Computed values

Q: What does r²SCAN+rVV10 give for La$_{2}$O$_{2}$S(0001) [P-3m1] on a Ge$_{4}$As$_{2}$Te$_{7}$(0001) [R-3m] substrate?
A: The work of separation is 0.444 J m-2, the minimum atom–atom distance between film and substrate is 3.20 Å and the interfacial dipole is -0.312 eV.

Task: estimate the r²SCAN+rVV10 result for Ca(111) [Fm-3m] on an AuZn(111) [Pm-3m] substrate, lattice match 3.
Answer: work of separation 2.62 J m-2, minimum atom–atom distance between film and substrate 2.84 Å and contact potential -1.48 eV

Task: estimate the r²SCAN+rVV10 result for NaF(100) [Fm-3m] on a K$_{2}$MgH$_{4}$(001) [I4/mmm] substrate.
Answer: work of separation 0.222 J m-2, minimum atom–atom distance between film and substrate 2.48 Å and interfacial dipole -0.0724 eV

Q: What does r²SCAN+rVV10 give for KCl(110) [Fm-3m] on a CaSnO$_{3}$(100) [Pnma] substrate?
A: The work of separation is 0.605 J m-2, the minimum atom–atom distance between film and substrate is 2.61 Å and the interfacial dipole is -0.462 eV.

Task: estimate the r²SCAN+rVV10 result for ScAl$_{3}$(111) [Pm-3m] on a CdF$_{2}$(111) [Fm-3m] substrate (remark: this method failed a lab check: work of separation).
Answer: work of separation 1.23 J m-2

Q: What does r²SCAN+rVV10 give for NaI(100) [Fm-3m] on an InGaSb$_{2}$(001) [P-4m2] [zincblende (100)] substrate?
A: The work of separation is 0.415 J m-2, the minimum atom–atom distance between film and substrate is 3.27 Å and the interfacial dipole is -0.784 eV.

Task: estimate the r²SCAN+rVV10 result for Fm-3m AgCl(110) on P21/c Ca3WO6(001).
Answer: work of separation 1.25 J m-2, minimum atom–atom distance between film and substrate 2.09 Å and interfacial dipole 1.93 eV

Task: estimate the r²SCAN+rVV10 result for LiI(110) [Fm-3m] on a SrP(10-10) [P-62m] substrate.
Answer: work of separation 0.691 J m-2, minimum atom–atom distance between film and substrate 2.41 Å and interfacial dipole 0.425 eV

Task: estimate the r²SCAN+rVV10 result for BeO(11-20) [P6$_{3}$mc] on a KErTe$_{2}$(10-14) [R-3m] substrate.
Answer: work of separation 0.371 J m-2, minimum atom–atom distance between film and substrate 2.81 Å and interfacial dipole -0.120 eV

Q: What does r²SCAN+rVV10 give for KI(100) [Fm-3m] on a ZnO(10-10) [P6$_{3}$mc] substrate?
A: The work of separation is 0.808 J m-2, the minimum atom–atom distance between film and substrate is 2.56 Å and the interfacial dipole is -1.37 eV.

Q: What does r²SCAN+rVV10 give for CaS(100) [Fm-3m] on an In$_{2}$Ge$_{2}$O$_{7}$(110) [C2/m] substrate?
A: The work of separation is 0.982 J m-2, the minimum atom–atom distance between film and substrate is 2.26 Å and the interfacial dipole is -1.31 eV.

Task: estimate the r²SCAN+rVV10 result for Fm-3m TaN(100) on Pnma SrZnO2(101) (remark: this method failed a lab check: work of separation).
Answer: work of separation 1.17 J m-2